Calculated properties

clean NiSi(010) (Pnma setting, b the shortest axis), O atom (bonded to H and Si, and to Si of the surface) of intact adsorbed SiMe3(OH), coverage 0.89 per nm²
functional: RPBE ΔSCF on r²SCAN+rVV10 geometries
remark: not checked against measurements; the thin slab distorts; the surface is metastable, as it has a lower form
core-level O 1s binding-energy shift (relative to O bonded to H and Si in gaseous SiMe3(OH), after adding the adsorbate-free surface's work function): -0.13 eV

hydroxylated (-111) surface of monoclinic ZrO2 with 4.5 bridging OH groups per nm², O atom (bonded to C; one of 2 alike) of intact adsorbed tricarbonyl(1,3-cyclohexadiene)ruthenium, coverage 0.75 per nm²
functional: PBEsol ΔSCF on r²SCAN+rVV10 geometries
remark: not checked against measurements
core-level O 1s binding-energy shift (relative to O bonded to C in gaseous Ru(chd)(CO)3): -0.40 eV

monoclinic HfO2(001) on amorphous SiO2, O atom (bonded to 2 Hf at 1.92 to 1.97 Å with an angle of 109°; 3.2 Å from the defect's centre; 0.3 Å into the monoclinic HfO2 from the interface) at an O vacancy (charge -2; 3.5 Å into the monoclinic HfO2 from the interface) in a stack
functional: HSE06 ΔSCF
remark: atoms' shifts narrowly missed their lab check; one small model of the interface
EB(O 1s) − mean EB(O 1s, interior of defect-free monoclinic HfO2): -1.88 eV

amorphous phase of In-Ga-Zn-O with 10:1:1 cation stoichiometry, O atom (neighbours Ga at 1.88 Å (which has 4 O), In at 2.05 Å (5 O), In at 2.14 Å (3 O); 2.66 Å from the defect) at an O vacancy with one H 2.3 Å away (charge -1; as H on metal; the missing O was bonded to 3 In; the metals nearest to the vacant site are In at 1.5 Å, In at 1.9 Å, In at 2.3 Å, In at 3.1 Å and In at 3.5 Å)
functional: LAK ΔSCF on r²SCAN geometries
remark: not checked against measurements; a learned potential made the glass; it may ionize in a larger cell; metals trap two of the electrons, and in HSE06 such forms are almost never as stable as charge +1; without the cell's charged background, about 0.2 eV higher per unit of positive charge
O 1s XPS binding energy shift vs. the mean over O atoms in the defect-free film: 0.54 eV

amorphous Al2O3 on cubic bixbyite In2O3(001), O atom (bonded to 1 Al at 1.80 Å and 2 In at 2.08 to 2.14 Å; 2.9 Å from the defect's centre; 0.1 Å into the amorphous Al2O3 from the interface) at an O vacancy with added Cl (charge +1; 2.5 Å into the bixbyite In2O3 from the interface) in a stack
functional: r²SCAN ΔSCF on HSE06 geometries
remark: atoms' shifts narrowly missed their lab check; one small model of the interface; includes a wider rearrangement of the stack; includes this model's interface dipole
core-level O 1s binding-energy shift (relative to the mean line inside the bixbyite In2O3 without the defect): 0.14 eV

amorphous phase of In-Ga-Zn-O with 1:3:6 cation stoichiometry, O atom (neighbours Ga at 1.83 Å (which has 4 O), Zn at 2.03 Å (4 O), In at 2.10 Å (6 O)), defect-free, quenched sample 7
functional: HSE06 ΔSCF on r²SCAN geometries
remark: not checked against measurements; a learned potential made the glass
O 1s XPS binding energy shift vs. the mean over O atoms in the defect-free film: -0.34 eV

amorphous In3GaZn2O8 capped with amorphous HfO2, O atom (bonded to 1 H at 0.97 Å, 2 Hf at 2.16 to 2.27 Å and 1 Zn at 2.19 Å; bonded to the added H; 1.0 Å into the amorphous HfO2 from the interface) at an O vacancy with added 2 H (charge +4; 0.7 Å into the amorphous HfO2 from the interface) in a stack
functional: r²SCAN ΔSCF on HSE06 geometries
remark: atoms' shifts narrowly missed their lab check; one small model of the interface; includes a wider rearrangement of the stack; the passivant doesn't stay bonded at the defect
O 1s binding energy shift with respect to the same atom without the defect: 2.90 eV

a-InGaO (In:Ga = 3:1), hydroxyl's O at an O vacancy holding two H (charge +2)
functional: HSE06 ΔSCF on r²SCAN geometries
remark: a learned potential made the glass; without the cell's charged background, about 0.2 eV higher per unit of positive charge; some sites include a lasting rearrangement of the glass
average O 1s binding energy shift of 8 sites with respect to the O average in the defect-free film: 1.70 eV
ΔBE(O 1s) relative to the O mean in the defect-free film (min of 8 sites): 1.14 eV
maximum ΔEB(O 1s) over 8 sites, referenced to the mean for O in the defect-free film: 2.42 eV
site-averaged oxygen 1s core-electron binding energy shift (ΔCEBE) for the 4 sites bonded to 2 indium and 1 gallium atoms, relative to the oxygen mean in the defect-free film: 1.79 eV
average O 1s binding energy shift of the 3 O atoms coordinated by 3 In, with respect to the O average in the defect-free film: 1.57 eV